Calculations on tetragonal La2Ni3RhGa4 (P-4m2) with r2SCAN yield a Ni–Ga nearest-neighbor distance of 2.43 angstrom, a Rh–Ga nearest-neighbor distance of 2.46 angstrom and a La–Ni nearest-neighbor distance of 3.21 angstrom.